Simulation summary

The Oᵢ defect in monoclinic zirconium dioxide (charge -1, spin 1/2, about C1 symmetry, nucleus: Zr with 8 O at 2.08 to 2.33 Å, 2.11 Å from the atom with the most spin) was studied in DD-PBE0 on HSE06 geometries (remark: this charge is never the stable one; the isotropic part is numerically unsure by about 3 MHz; the isotropic part lacks core polarization), where its ⁹¹Zr isotropic hyperfine coupling constant equals 14.8 MHz.
Within hybrid DFT (HSE06), the V_O–V_O complex in ordered Hf₀.₅Zr₀.₅O₂ in Pc (polar orthorhombic phase, Hf and Zr in alternate (001) planes, charge -1, spin 1/2, on the O site with 2 Hf and 2 Zr at a mean 2.19 Å and the O site with 2 Hf and 2 Zr at a mean 2.19 Å, about C1 symmetry, nucleus: Zr with 6 O at 2.09 to 2.33 Å, 3.44 Å from the atom with the most spin) (remark: hardly checked against measurements for such a metal; this charge is never the stable one; much of the isotropic part may be the PAW potential's error; the isotropic part is numerically unsure by about 3 MHz; the orbital term is left out, and may be large; the isotropic part lacks core polarization) is found to have a ⁹¹Zr isotropic hyperfine coupling constant of 12.8 MHz.